Relaxed structures from a DFT study of the reaction O-SiH3* + iPrOH → O-SiH2(OiPr)* + H2 (co-reactant's ligand exchange; following O-H* + SiH3(NiPr2) → O-SiH3* + HNiPr2; the grafted Si is bonded to one O of the surface) on α-cristobalite SiO2(101) with 4.9 single silanols per nm²

They can include metastable forms, forms that only their symmetry keeps from distorting, and reference structures, such as a clean host or a free molecule. Many lattices were held, and may come from another functional. Learned potentials proposed many of the starting structures, and made any amorphous part.

A slab (3 C, 26 H, 65 O and 33 Si atoms), relaxed in r2SCAN+rVV10 with the first 40 atoms held:
127
Lattice="12.8567 0 0 -2.0524 12.6918 0 0 0 27.5" pbc="T T F"
H 7.08 2.814 6
H 3.353 5.987 6
H -0.375 9.16 6
H 8.755 12.333 6
H 1.73 0.184 6.474
H 10.859 3.357 6.474
H 7.132 6.53 6.474
H 3.405 9.703 6.474
O 5.86 1.102 7.332
O 2.133 4.275 7.332
O 11.262 7.448 7.332
O 7.535 10.621 7.332
Si 6.589 2.542 7.355
Si 2.862 5.715 7.355
Si -0.866 8.888 7.355
Si 8.264 12.061 7.355
Si 2.254 0.295 7.843
O 9.267 0.518 7.773
Si 11.383 3.467 7.843
O 5.539 3.691 7.773
Si 7.656 6.64 7.843
O 1.812 6.864 7.773
Si 3.929 9.813 7.843
O 10.941 10.037 7.773
O 0 2.816 7.898
O 9.129 5.989 7.898
O 5.402 9.162 7.898
O 1.675 12.335 7.898
Si 5.232 0.017 8.345
O 2.383 1.84 8.29
Si 1.505 3.19 8.345
O 11.512 5.013 8.29
Si 10.634 6.363 8.345
O 7.785 8.186 8.29
Si 6.907 9.536 8.345
O 4.058 11.358 8.29
O 7.806 2.577 8.414
O 4.078 5.75 8.414
O 0.351 8.923 8.414
O 9.481 12.096 8.414
Si 9.107 1.719 8.85
Si 10.773 11.236 8.847
O 10.411 2.674 8.867
Si 5.382 4.894 8.853
O 6.683 5.85 8.864
Si 1.651 8.064 8.854
O 2.951 9.023 8.865
O -0.775 12.189 8.871
O 1.527 3.835 9.82
O 10.692 7.021 9.815
O 6.969 10.194 9.812
O 5.173 0.604 9.859
O 8.921 1.148 10.349
O 1.48 7.461 10.345
O 10.507 10.654 10.327
O 5.23 4.326 10.36
O 9.334 5.284 11.211
O 5.512 8.53 11.199
O 0.254 2.121 11.342
Si 0.943 3.585 11.295
Si 10.054 6.732 11.26
Si 6.318 9.934 11.258
Si 4.669 0.428 11.391
O 8.988 7.888 11.616
O 5.317 11.144 11.608
O 1.818 11.726 11.564
O -0.136 4.733 11.654
O 3.685 1.652 11.805
Si 11.098 10.77 11.826
Si 9.494 1.325 11.854
Si 5.783 4.573 11.867
Si 1.999 7.659 11.869
O -0.287 10.119 11.851
O 10.974 0.689 11.986
O 7.245 3.928 12.089
O 3.482 7.05 12.072
O 5.915 6.144 12.215
O 9.626 2.883 12.263
Si 5.013 7.48 12.333
O 2.102 9.218 12.26
O -1.599 12.319 12.281
O 5.958 0.502 12.364
Si 12.506 1.024 12.359
O 2.148 3.705 12.357
Si 8.796 4.264 12.355
O 11.221 6.779 12.38
O 7.489 9.92 12.374
Si 1.168 10.526 12.444
Si 8.784 9.029 12.749
Si 3.464 2.89 12.83
Si -0.331 5.905 12.759
O 0.974 6.851 12.831
O 10.089 9.986 12.825
Si 5.165 12.264 12.771
O 8.514 0.537 12.861
O 4.755 3.848 12.877
O -0.149 1.678 13.849
O 9.011 4.958 13.817
O 5.191 8.173 13.799
O 1.022 10.887 13.993
H 9.92 4.937 14.152
O -0.714 5.249 14.204
H 6.091 8.171 14.156
O 8.419 8.329 14.174
H 4.875 10.59 14.223
O 4.96 11.551 14.21
H 8.764 7.441 14.323
H 4.551 0.109 14.41
O 3.205 2.44 14.374
H 2.377 1.97 14.531
H -0.175 4.512 14.51
H 12.467 1.119 14.594
H 6.207 2.053 14.83
Si 1.513 11.998 15.137
H 2.316 0.032 15.485
H 7.592 2.031 15.927
C 6.504 2.134 15.88
H 4.181 1.821 15.951
H 6.238 3.134 16.24
H 6.118 0.079 16.322
H 2.044 11.216 16.267
O 4.396 1.163 16.63
C 5.837 1.063 16.721
C 6.216 1.133 18.185
H 7.287 0.954 18.311
H 5.974 2.117 18.596
H 5.67 0.379 18.755

A slab (3 C, 26 H, 65 O and 33 Si atoms), relaxed in r2SCAN+rVV10 with the first 40 atoms held:
127
Lattice="12.8567 0 0 -2.0524 12.6918 0 0 0 27.5" pbc="T T F"
H 7.08 2.814 6
H 3.353 5.987 6
H -0.375 9.16 6
H 8.755 12.333 6
H 1.73 0.184 6.474
H 10.859 3.357 6.474
H 7.132 6.53 6.474
H 3.405 9.703 6.474
O 5.86 1.102 7.332
O 2.133 4.275 7.332
O 11.262 7.448 7.332
O 7.535 10.621 7.332
Si 6.589 2.542 7.355
Si 2.862 5.715 7.355
Si -0.866 8.888 7.355
Si 8.264 12.061 7.355
Si 2.254 0.295 7.843
O 9.267 0.518 7.773
Si 11.383 3.467 7.843
O 5.539 3.691 7.773
Si 7.656 6.64 7.843
O 1.812 6.864 7.773
Si 3.929 9.813 7.843
O 10.941 10.037 7.773
O 0 2.816 7.898
O 9.129 5.989 7.898
O 5.402 9.162 7.898
O 1.675 12.335 7.898
Si 5.232 0.017 8.345
O 2.383 1.84 8.29
Si 1.505 3.19 8.345
O 11.512 5.013 8.29
Si 10.634 6.363 8.345
O 7.785 8.186 8.29
Si 6.907 9.536 8.345
O 4.058 11.358 8.29
O 7.806 2.577 8.414
O 4.078 5.75 8.414
O 0.351 8.923 8.414
O 9.481 12.096 8.414
Si 9.108 1.72 8.854
O 10.408 2.678 8.865
Si 5.379 4.893 8.856
O 6.682 5.848 8.865
Si 1.65 8.066 8.854
O 2.954 9.021 8.866
Si 10.776 11.237 8.85
O -0.773 12.188 8.868
O 5.227 0.631 9.842
O 1.521 3.841 9.817
O 10.666 7.009 9.821
O 6.948 10.178 9.82
O 10.534 10.655 10.337
O 8.931 1.15 10.355
O 5.198 4.332 10.362
O 1.457 7.496 10.355
O 0.125 2.136 11.243
O 9.216 5.327 11.218
O 5.469 8.515 11.211
Si 4.6 0.411 11.315
Si 0.867 3.577 11.262
Si 9.991 6.75 11.256
Si 6.266 9.926 11.253
O 1.736 11.698 11.328
O -0.18 4.762 11.602
O 8.96 7.945 11.59
O 5.253 11.139 11.573
O 3.609 1.635 11.676
Si 9.418 1.357 11.889
Si 5.676 4.55 11.898
Si 1.928 7.691 11.893
Si 11.043 10.833 11.862
O -0.347 10.181 12.019
O 10.893 0.752 12.131
O 7.147 3.936 12.148
O 3.408 7.093 12.126
O 9.524 2.923 12.272
O 5.796 6.119 12.274
O 2.032 9.251 12.306
O -1.66 12.391 12.259
O 5.788 0.408 12.414
Si 12.448 1.099 12.38
O 2.039 3.643 12.369
Si 8.698 4.304 12.372
O 11.147 6.77 12.389
Si 4.95 7.49 12.362
O 7.416 9.931 12.39
Si 1.165 10.611 12.383
Si -0.395 5.894 12.743
Si 8.732 9.061 12.744
O 8.368 0.572 12.834
Si 3.349 2.789 12.791
O 0.886 6.879 12.831
O 10.007 10.054 12.835
Si 5.066 12.239 12.752
O 4.631 3.779 12.859
O -0.172 1.771 13.844
O 8.937 5.011 13.826
O 5.156 8.213 13.814
O 1.256 11.241 13.859
H 9.85 4.976 14.148
H 0.746 1.794 14.157
O 2.942 2.174 14.227
O -0.758 5.194 14.169
H 6.064 8.2 14.153
O 8.386 8.324 14.156
H 4.891 10.522 14.172
O 4.881 11.488 14.179
H 8.704 7.419 14.266
H -0.323 4.361 14.387
H 3.525 1.534 14.7
H 6.306 1.834 14.695
Si 1.646 11.494 15.412
O 4.329 0.317 15.527
C 6.058 1.958 15.752
H 5.344 2.781 15.844
H 2.639 10.511 15.894
H 1.4 3.435 16.015
H 0.391 11.433 16.187
H 4.165 12.565 16.226
C 5.487 0.682 16.332
H 6.971 2.234 16.286
H 0.766 3.453 16.406
C 5.063 0.826 17.779
H 4.291 1.594 17.877
H 2.613 12.577 18.17
H 5.919 1.112 18.396

A slab (3 C, 26 H, 65 O and 33 Si atoms), relaxed in r2SCAN+rVV10 with the first 40 atoms held:
127
Lattice="12.8567 0 0 -2.0524 12.6918 0 0 0 27.5" pbc="T T F"
H 7.08 2.814 6
H 3.353 5.987 6
H -0.375 9.16 6
H 8.755 12.333 6
H 1.73 0.184 6.474
H 10.859 3.357 6.474
H 7.132 6.53 6.474
H 3.405 9.703 6.474
O 5.86 1.102 7.332
O 2.133 4.275 7.332
O 11.262 7.448 7.332
O 7.535 10.621 7.332
Si 6.589 2.542 7.355
Si 2.862 5.715 7.355
Si -0.866 8.888 7.355
Si 8.264 12.061 7.355
Si 2.254 0.295 7.843
O 9.267 0.518 7.773
Si 11.383 3.467 7.843
O 5.539 3.691 7.773
Si 7.656 6.64 7.843
O 1.812 6.864 7.773
Si 3.929 9.813 7.843
O 10.941 10.037 7.773
O 0 2.816 7.898
O 9.129 5.989 7.898
O 5.402 9.162 7.898
O 1.675 12.335 7.898
Si 5.232 0.017 8.345
O 2.383 1.84 8.29
Si 1.505 3.19 8.345
O 11.512 5.013 8.29
Si 10.634 6.363 8.345
O 7.785 8.186 8.29
Si 6.907 9.536 8.345
O 4.058 11.358 8.29
O 7.806 2.577 8.414
O 4.078 5.75 8.414
O 0.351 8.923 8.414
O 9.481 12.096 8.414
Si 10.776 11.237 8.849
Si 9.107 1.72 8.851
O 10.408 2.677 8.865
Si 5.381 4.894 8.85
O 6.682 5.851 8.864
Si 1.65 8.065 8.854
O 2.954 9.021 8.867
O -0.773 12.187 8.869
O 5.237 0.635 9.836
O 1.541 3.817 9.832
O 10.669 7.008 9.822
O 6.921 10.184 9.824
O 8.928 1.145 10.35
O 10.531 10.654 10.335
O 5.206 4.325 10.35
O 1.454 7.49 10.353
O 0.108 2.122 11.234
O 9.224 5.323 11.222
O 5.479 8.506 11.228
Si 4.598 0.41 11.301
Si 0.883 3.546 11.276
Si 10.003 6.744 11.26
Si 6.266 9.921 11.27
O 1.764 11.681 11.314
O 3.592 1.623 11.641
O -0.15 4.747 11.607
O 8.974 7.938 11.602
O 5.242 11.114 11.642
Si 9.425 1.353 11.878
Si 5.683 4.542 11.882
Si 1.933 7.68 11.89
Si 11.049 10.826 11.856
O -0.34 10.175 12.005
O 10.891 0.73 12.118
O 7.156 3.926 12.135
O 3.412 7.076 12.112
O 9.54 2.917 12.264
O 5.805 6.106 12.268
O 2.039 9.241 12.295
O -1.652 12.384 12.259
O 5.792 0.437 12.393
Si 12.443 1.083 12.372
O 2.02 3.557 12.423
Si 8.706 4.294 12.369
O 11.163 6.753 12.388
Si 4.951 7.473 12.369
O 7.435 9.932 12.387
Si 1.176 10.603 12.369
Si -0.379 5.878 12.745
O 8.373 0.58 12.829
Si 3.373 2.744 12.802
O 4.63 3.768 12.825
O 0.896 6.871 12.834
Si 8.744 9.058 12.752
O 10.023 10.047 12.838
Si 5.058 12.268 12.763
O -0.193 1.759 13.839
O 8.935 4.983 13.833
O 5.134 8.176 13.829
O 1.288 11.244 13.843
H 0.693 1.675 14.218
O 3.121 2.083 14.249
H 6.614 2.389 14.234
H 9.85 4.958 14.155
O -0.748 5.167 14.165
H 6.037 8.192 14.178
O 8.393 8.333 14.167
O 4.853 11.63 14.246
H -0.345 4.309 14.347
H 8.728 7.438 14.3
H 4.711 10.678 14.305
H 3.921 1.77 14.756
H -0.846 11.863 15.114
H 5.69 0.467 15.245
C 6.439 2.297 15.316
Si 0.513 11.298 15.292
H 5.013 3.92 15.406
O 5.365 1.34 15.516
H 8.023 0.845 15.625
H 6.701 4.396 15.651
H 8.516 2.532 15.809
H 0.402 9.929 15.847
C 5.958 3.622 15.864
C 7.707 1.822 15.998
H 1.307 12.151 16.198
H 5.819 3.555 16.947
H 7.55 1.751 17.078

A slab (3 C, 26 H, 65 O and 33 Si atoms), relaxed in r2SCAN+rVV10 with the first 40 atoms held:
127
Lattice="12.8567 0 0 -2.0524 12.6918 0 0 0 27.5" pbc="T T F"
H 7.08 2.814 6
H 3.353 5.987 6
H -0.375 9.16 6
H 8.755 12.333 6
H 1.73 0.184 6.474
H 10.859 3.357 6.474
H 7.132 6.53 6.474
H 3.405 9.703 6.474
O 5.86 1.102 7.332
O 2.133 4.275 7.332
O 11.262 7.448 7.332
O 7.535 10.621 7.332
Si 6.589 2.542 7.355
Si 2.862 5.715 7.355
Si -0.866 8.888 7.355
Si 8.264 12.061 7.355
Si 2.254 0.295 7.843
O 9.267 0.518 7.773
Si 11.383 3.467 7.843
O 5.539 3.691 7.773
Si 7.656 6.64 7.843
O 1.812 6.864 7.773
Si 3.929 9.813 7.843
O 10.941 10.037 7.773
O 0 2.816 7.898
O 9.129 5.989 7.898
O 5.402 9.162 7.898
O 1.675 12.335 7.898
Si 5.232 0.017 8.345
O 2.383 1.84 8.29
Si 1.505 3.19 8.345
O 11.512 5.013 8.29
Si 10.634 6.363 8.345
O 7.785 8.186 8.29
Si 6.907 9.536 8.345
O 4.058 11.358 8.29
O 7.806 2.577 8.414
O 4.078 5.75 8.414
O 0.351 8.923 8.414
O 9.481 12.096 8.414
Si 1.652 8.066 8.85
Si 10.778 11.239 8.845
Si 9.107 1.72 8.856
O 10.409 2.676 8.865
Si 5.374 4.893 8.85
O 6.682 5.844 8.867
O 2.954 9.022 8.866
O -0.771 12.188 8.869
O 5.254 0.638 9.833
O 1.523 3.835 9.823
O 10.68 6.976 9.837
O 6.947 10.164 9.834
O 5.14 4.334 10.346
O 1.46 7.487 10.344
O 10.542 10.655 10.331
O 8.936 1.154 10.362
O 5.534 8.434 11.21
Si 4.643 0.401 11.306
O 0.171 2.117 11.259
Si 0.908 3.562 11.287
O 9.251 5.292 11.272
Si 10.051 6.699 11.292
Si 6.305 9.856 11.277
O 1.812 11.673 11.321
O 9.016 7.898 11.63
O 3.637 1.604 11.664
O -0.138 4.736 11.66
O 5.273 11.037 11.662
Si 11.104 10.826 11.835
Si 9.455 1.327 11.89
Si 5.689 4.487 11.859
Si 1.974 7.674 11.867
O 7.156 3.828 11.966
O -0.289 10.158 11.951
O 10.936 0.721 12.085
O 3.446 7.035 12.053
O 9.528 2.877 12.341
O 5.845 6.045 12.294
Si 4.981 7.41 12.345
O 2.109 9.235 12.269
O -1.601 12.375 12.258
O 5.856 0.41 12.379
Si 12.483 1.074 12.379
O 2.092 3.602 12.38
Si 8.667 4.24 12.365
O 11.203 6.713 12.422
O 7.461 9.835 12.412
Si 1.22 10.581 12.355
O 8.441 0.488 12.833
Si 3.389 2.737 12.806
Si -0.309 5.88 12.804
O 0.936 6.908 12.831
Si 8.824 9.04 12.755
O 10.083 10.048 12.827
Si 5.1 12.215 12.759
O 4.679 3.723 12.857
O 5.119 8.135 13.804
O 1.292 11.201 13.844
O -0.2 1.714 13.86
O 8.792 4.856 13.863
H 8.582 5.787 13.997
H 0.705 1.806 14.195
O 3.037 2.084 14.233
H 5.986 8.096 14.224
O 8.591 8.316 14.205
O 4.842 11.568 14.237
O -0.416 5.252 14.287
H 4.742 10.608 14.27
H 11.948 4.432 14.395
H 3.692 1.467 14.655
H 6.101 2.755 14.791
H 9.297 8.395 14.852
H 3.35 12.628 15.011
H 7.352 1.538 15.127
H -0.624 10.121 15.117
Si 0.483 11.101 15.276
O 4.798 0.539 15.48
C 6.594 2.185 15.582
H -0.089 12.415 15.63
H 7.115 2.889 16.237
H 1.404 10.623 16.327
C 5.589 1.364 16.368
H 4.852 2.028 16.832
H 4.904 12.503 16.963
C 6.242 0.497 17.428
H 3.44 12.603 17.964
H 6.784 1.114 18.148

A slab (3 C, 26 H, 65 O and 33 Si atoms), relaxed in r2SCAN+rVV10 with the first 40 atoms held:
127
Lattice="12.8567 0 0 -2.0524 12.6918 0 0 0 27.5" pbc="T T F"
H 7.08 2.814 6
H 3.353 5.987 6
H -0.375 9.16 6
H 8.755 12.333 6
H 1.73 0.184 6.474
H 10.859 3.357 6.474
H 7.132 6.53 6.474
H 3.405 9.703 6.474
O 5.86 1.102 7.332
O 2.133 4.275 7.332
O 11.262 7.448 7.332
O 7.535 10.621 7.332
Si 6.589 2.542 7.355
Si 2.862 5.715 7.355
Si -0.866 8.888 7.355
Si 8.264 12.061 7.355
Si 2.254 0.295 7.843
O 9.267 0.518 7.773
Si 11.383 3.467 7.843
O 5.539 3.691 7.773
Si 7.656 6.64 7.843
O 1.812 6.864 7.773
Si 3.929 9.813 7.843
O 10.941 10.037 7.773
O 0 2.816 7.898
O 9.129 5.989 7.898
O 5.402 9.162 7.898
O 1.675 12.335 7.898
Si 5.232 0.017 8.345
O 2.383 1.84 8.29
Si 1.505 3.19 8.345
O 11.512 5.013 8.29
Si 10.634 6.363 8.345
O 7.785 8.186 8.29
Si 6.907 9.536 8.345
O 4.058 11.358 8.29
O 7.806 2.577 8.414
O 4.078 5.75 8.414
O 0.351 8.923 8.414
O 9.481 12.096 8.414
Si 9.101 1.718 8.849
Si 5.383 4.896 8.845
O 10.408 2.669 8.866
O 6.682 5.853 8.864
Si 1.65 8.065 8.857
O 2.954 9.02 8.867
Si 10.775 11.238 8.855
O -0.771 12.186 8.867
O 5.257 0.616 9.846
O 1.561 3.79 9.845
O 10.677 7.006 9.823
O 6.934 10.186 9.819
O 8.844 1.149 10.334
O 5.214 4.326 10.345
O 1.455 7.493 10.358
O 10.532 10.679 10.35
O 0.093 2.098 11.224
O 9.258 5.295 11.209
O 5.457 8.519 11.201
Si 4.619 0.38 11.308
Si 0.886 3.505 11.282
Si 10.022 6.722 11.264
Si 6.263 9.924 11.257
O 1.751 11.672 11.312
O 3.63 1.618 11.632
O -0.127 4.722 11.603
O 8.982 7.904 11.616
O 5.251 11.128 11.615
Si 9.386 1.323 11.848
Si 5.715 4.565 11.864
Si 1.929 7.673 11.899
Si 11.031 10.843 11.883
O 10.846 0.656 11.958
O -0.353 10.199 12.018
O 7.175 3.934 12.127
O 3.415 7.081 12.117
O 5.826 6.13 12.243
O 9.547 2.882 12.251
O 2.014 9.231 12.321
O -1.702 12.392 12.331
O 5.774 0.394 12.441
Si 12.356 1.079 12.351
O 2.023 3.501 12.447
Si 8.734 4.271 12.359
O 11.185 6.724 12.39
Si 4.956 7.487 12.351
O 7.425 9.902 12.381
Si 1.163 10.604 12.381
Si -0.362 5.841 12.75
O 8.356 0.573 12.84
Si 3.422 2.76 12.757
O 4.648 3.806 12.81
O 0.906 6.843 12.843
Si 8.737 9.035 12.752
O 10.009 10.028 12.842
Si 5.06 12.233 12.789
O 12.436 1.834 13.777
O 8.97 4.967 13.816
O 5.16 8.193 13.808
O 1.277 11.268 13.842
H 9.88 4.928 14.149
H 6.067 8.187 14.15
H -0.441 4.158 14.212
O -0.706 5.088 14.155
O 8.376 8.312 14.168
O 4.879 11.523 14.232
O 3.309 2.092 14.251
H 8.709 7.416 14.299
H 4.862 10.558 14.255
H 0.122 1.381 14.487
H 4.133 1.714 14.582
H 2 1.193 15.048
Si 1.57 11.056 15.438
O 1.236 0.749 15.469
H 2.627 10.036 15.628
H 2.03 12.353 15.993
H 0.339 10.625 16.136
H 1.568 3.278 16.26
H -0.164 2.906 16.414
C 1.133 1.231 16.826
C 0.827 2.719 16.839
H 11.957 0.553 16.992
H 2.1 1.05 17.317
C 0.059 0.405 17.499
H -1.744 12.035 17.461
H 0.834 3.104 17.862
H -0.055 0.704 18.544

A slab (3 C, 26 H, 65 O and 33 Si atoms), relaxed in r2SCAN+rVV10 with the first 40 atoms held:
127
Lattice="12.8567 0 0 -2.0524 12.6918 0 0 0 27.5" pbc="T T F"
H 7.08 2.814 6
H 3.353 5.987 6
H -0.375 9.16 6
H 8.755 12.333 6
H 1.73 0.184 6.474
H 10.859 3.357 6.474
H 7.132 6.53 6.474
H 3.405 9.703 6.474
O 5.86 1.102 7.332
O 2.133 4.275 7.332
O 11.262 7.448 7.332
O 7.535 10.621 7.332
Si 6.589 2.542 7.355
Si 2.862 5.715 7.355
Si -0.866 8.888 7.355
Si 8.264 12.061 7.355
Si 2.254 0.294 7.843
O 9.266 0.518 7.774
Si 11.383 3.467 7.843
O 5.539 3.691 7.774
Si 7.656 6.64 7.843
O 1.812 6.864 7.774
Si 3.929 9.813 7.843
O 10.942 10.037 7.774
O 0 2.816 7.898
O 9.129 5.989 7.898
O 5.402 9.162 7.898
O 1.675 12.335 7.898
Si 5.232 0.017 8.345
O 2.383 1.84 8.29
Si 1.505 3.19 8.345
O 11.512 5.013 8.29
Si 10.634 6.363 8.345
O 7.785 8.186 8.29
Si 6.907 9.536 8.345
O 4.058 11.358 8.29
O 7.806 2.577 8.414
O 4.078 5.75 8.414
O 0.351 8.923 8.414
O 9.48 12.096 8.414
Si 9.1 1.717 8.848
Si 5.384 4.895 8.849
O 10.41 2.667 8.869
O 6.682 5.853 8.866
Si 1.651 8.067 8.854
O 2.954 9.022 8.866
Si 10.775 11.237 8.852
O -0.774 12.19 8.868
O 5.252 0.638 9.841
O 10.683 7.016 9.817
O 6.954 10.191 9.815
O 1.513 3.783 9.851
O 8.835 1.138 10.328
O 10.542 10.647 10.336
O 5.227 4.325 10.354
O 1.477 7.493 10.357
O 9.337 5.266 11.216
O 5.512 8.496 11.19
Si 4.639 0.391 11.311
Si 0.909 3.556 11.332
Si 10.047 6.72 11.264
Si 6.296 9.913 11.254
O 1.764 11.688 11.291
O 0.159 2.13 11.413
O 8.972 7.873 11.617
O 5.267 11.1 11.612
O 3.65 1.612 11.697
O -0.099 4.766 11.684
Si 9.42 1.283 11.83
O 10.878 0.601 11.877
Si 5.769 4.549 11.866
Si 1.98 7.695 11.885
Si 11.063 10.807 11.86
O -0.315 10.169 11.986
O 7.236 3.928 12.097
O 3.458 7.085 12.106
O 9.592 2.838 12.243
O 5.865 6.113 12.252
Si 5.002 7.474 12.345
O 2.085 9.259 12.285
O -1.668 12.355 12.295
O 5.809 0.383 12.428
Si 12.353 1.016 12.4
O 2.117 3.62 12.418
Si 8.798 4.237 12.354
O 11.21 6.779 12.384
O 7.458 9.903 12.378
Si 1.194 10.603 12.35
Si 8.761 9.018 12.745
O 8.402 0.527 12.833
Si 3.457 2.797 12.776
O 4.737 3.774 12.838
Si -0.334 5.927 12.797
O 10.053 9.986 12.827
Si 5.086 12.212 12.779
O 0.953 6.909 12.854
O 9.033 4.916 13.819
O 5.212 8.187 13.8
O 1.279 11.259 13.817
O 12.223 1.53 13.914
H 9.945 4.89 14.148
H 6.12 8.166 14.139
O -0.698 5.298 14.243
O 8.392 8.314 14.17
H 4.951 10.532 14.24
O 4.865 11.493 14.215
H -0.044 2.198 14.327
O 3.17 2.219 14.281
H 8.759 7.435 14.328
H -0.083 4.651 14.649
H 3.806 1.611 14.676
H 1.74 3.016 15.067
O 0.829 3.278 15.312
Si 1.699 11.376 15.384
H 2.367 12.688 15.599
H 2.614 10.287 15.785
H 11.302 2.708 16.224
H 0.473 11.342 16.213
H 0.671 1.715 16.653
C 0.554 2.808 16.66
H 11.835 4.246 16.94
C 11.971 3.161 16.958
H 2.569 3.186 17.353
C 1.539 3.43 17.628
H 1.432 4.518 17.631
H 11.693 2.796 17.949
H 1.363 3.059 18.64

A slab (3 C, 24 H, 65 O and 33 Si atoms), relaxed in r2SCAN+rVV10 with the first 40 atoms held:
125
Lattice="12.8567 0 0 -2.0524 12.6918 0 0 0 27.5" pbc="T T F"
H 7.08 2.814 6
H 3.353 5.987 6
H -0.375 9.16 6
H 8.755 12.333 6
H 1.73 0.184 6.474
H 10.859 3.357 6.474
H 7.132 6.53 6.474
H 3.405 9.703 6.474
O 5.86 1.102 7.332
O 2.133 4.275 7.332
O 11.262 7.448 7.332
O 7.535 10.621 7.332
Si 6.589 2.542 7.355
Si 2.862 5.715 7.355
Si -0.866 8.888 7.355
Si 8.264 12.061 7.355
Si 2.254 0.295 7.843
O 9.267 0.518 7.773
Si 11.383 3.467 7.843
O 5.539 3.691 7.773
Si 7.656 6.64 7.843
O 1.812 6.864 7.773
Si 3.929 9.813 7.843
O 10.941 10.037 7.773
O 0 2.816 7.898
O 9.129 5.989 7.898
O 5.402 9.162 7.898
O 1.675 12.335 7.898
Si 5.232 0.017 8.345
O 2.383 1.84 8.29
Si 1.505 3.19 8.345
O 11.512 5.013 8.29
Si 10.634 6.363 8.345
O 7.785 8.186 8.29
Si 6.907 9.536 8.345
O 4.058 11.358 8.29
O 7.806 2.577 8.414
O 4.078 5.75 8.414
O 0.351 8.923 8.414
O 9.481 12.096 8.414
Si 9.108 1.72 8.854
O 10.408 2.678 8.865
Si 5.379 4.893 8.856
O 6.681 5.848 8.865
Si 1.651 8.065 8.854
O 2.954 9.021 8.866
Si 10.776 11.238 8.851
O -0.773 12.188 8.868
O 5.223 0.63 9.844
O 1.526 3.848 9.812
O 10.664 7.006 9.822
O 6.947 10.178 9.82
O 10.538 10.665 10.342
O 8.937 1.15 10.356
O 5.196 4.331 10.362
O 1.456 7.494 10.354
O 0.119 2.142 11.226
O 9.195 5.341 11.226
O 5.457 8.523 11.211
Si 4.596 0.416 11.318
Si 0.861 3.584 11.251
Si 9.984 6.756 11.257
Si 6.259 9.932 11.25
O 1.73 11.704 11.339
O -0.19 4.768 11.58
O 8.963 7.961 11.587
O 5.251 11.149 11.566
O 3.606 1.642 11.675
Si 9.415 1.368 11.891
Si 5.665 4.555 11.899
Si 1.92 7.69 11.895
Si 11.038 10.848 11.869
O -0.354 10.194 12.037
O 3.401 7.097 12.135
O 10.892 0.774 12.151
O 7.134 3.94 12.16
O 9.514 2.935 12.27
O 5.789 6.125 12.269
O 2.022 9.25 12.302
O -1.666 12.407 12.268
O 5.786 0.413 12.413
Si 12.449 1.118 12.379
O 2.026 3.65 12.363
Si 8.684 4.313 12.378
O 11.139 6.769 12.392
Si 4.944 7.496 12.363
O 7.407 9.938 12.39
Si 1.162 10.614 12.393
Si -0.403 5.888 12.734
Si 8.727 9.072 12.744
Si 5.064 12.245 12.748
O 8.365 0.58 12.833
Si 3.335 2.796 12.789
O 0.875 6.877 12.829
O 9.996 10.071 12.839
O 4.614 3.791 12.86
O -0.147 1.816 13.83
O 8.925 5.014 13.834
O 5.159 8.219 13.814
O 1.263 11.23 13.875
H 0.777 1.821 14.132
O -0.757 5.156 14.148
O 2.915 2.177 14.221
H 9.839 4.978 14.157
H 6.067 8.196 14.154
O 8.377 8.332 14.153
H 4.915 10.526 14.17
O 4.882 11.492 14.173
H -0.392 4.273 14.29
H 8.707 7.432 14.272
H 6.349 1.836 14.607
H 3.502 1.534 14.686
Si 1.719 11.498 15.407
O 4.365 0.34 15.474
C 6.072 2.013 15.648
H 5.348 2.833 15.677
H 2.754 10.544 15.854
H 6.967 2.328 16.191
H 0.503 11.407 16.241
H 4.187 12.651 16.244
C 5.499 0.766 16.283
C 5.035 0.993 17.708
H 4.263 1.767 17.738
H 4.625 0.077 18.144
H 5.875 1.316 18.329
